r2SCAN+rVV10 gives ordered Hg₀.₅Cd₀.₅Se [C2/c, No. 15] a minimum eigenvalue of the hole effective-mass tensor of 0.49 m_0, a maximum eigenvalue of the hole effective-mass tensor of 2.55 m_0, a density of states effective mass of holes m_dh of 1.96 m_0, an energy separation to the next band at the valence band maximum of 0.17 eV, a minimum splitting between the top two valence bands near the VBM of 0.00 eV and a splitting between the spin-up and spin-down valence band maxima of 0.00 eV.